Calculated properties

formula  symmetry  functional  remark  result
Mg4CdIn  P4/mmm  r²SCAN  -  atomic volume 22.2 Å^3/atom
ZrFeSi  Pnma  GGA-PBE  -  charge-current spin polarization P_j (majority spin positive) 0.0 %
O₄Tl₂W  P3̄m1  r2SCAN+rVV10  -  atomic volume 19.2 Å^3/atom
KPd2Se3  R-3m  r2SCAN+rVV10  -  D_calc 5.50 g/cm³; E_compound − E_competing phases -6 meV atom⁻¹; cohesive energy (E_coh) 3.66 eV atom⁻¹
Ga₂PtRh  P2₁  r²SCAN  -  atomic volume 14.5 Å^3/atom
ClFOPb₂  Cmme  r²SCAN  -  CBM effective mass 0.39 mₑ
MnN₂Tb  P4/mmm  r²SCAN  4f moments left out  maximum on-site magnetic moment 2.73 μ_B; spontaneous magnetization 0.00 T; spin polarization ratio at the Fermi energy (absolute value) 0.0 %; FM stabilisation energy against the most favourable competing order -300 meV per magnetic atom
GeKO₄Rh  Pnma  r²SCAN  -  net magnetization 0.00 μ_B/atom